With r²SCAN+rVV10, we obtain for BaSb2P (space group C2/m) a C46 of -7.3 GPa. Calculations on Ti2VGa (space group Ama2) with DFT (r2SCAN) yield a C11 of 211 GPa, a C12 of 76.6 GPa, a C13 of 75.2 GPa, a C22 of 200 GPa, a C23 of 87.9 GPa and a C33 of 207 GPa. With DFT (r2SCAN), we obtain for KPdCl2F (space group P4/mmm) a magnitude of the Cl quadrupole coupling constant of 39.8 MHz, a highest nuclear quadrupole resonance frequency of chlorine of 19.9 MHz, an electric field gradient (EFG) V_zz at fluorine nuclei of 18.8 ×10²¹ V/m² and a (V_xx − V_yy)/V_zz at the F site of 0.00. With DFT (r2SCAN), we obtain for MgRh6SiAs3 (space group P-6m2) a mean Mg Bader volume of 6.3 Å3, a mean Rh Bader volume of 16.3 Å3, a mean Si Bader volume of 9.5 Å3 and a mean As Bader volume of 16.6 Å3. With DFT (r2SCAN), we obtain for ζ′-Au5Sn a mean Au Bader volume of 18.7 Å3 and a mean Sn Bader volume of 16.7 Å3. With DFT (r2SCAN), we obtain for LiMoFeAl (space group F-43m) a density of states at the Fermi energy of 0.045 per eV per atom. With DFT (r2SCAN), we obtain for CaAuF6 (space group P-1) a C45 of -0.8 GPa, a C46 of -3.1 GPa and a C56 of 9.3 GPa. Calculations on Sc5NiAl4 (space group P4/mmm) with DFT (r2SCAN) yield a L* value of 79, an a* of 0.00, a CIE b* of 4 and a C* of 4.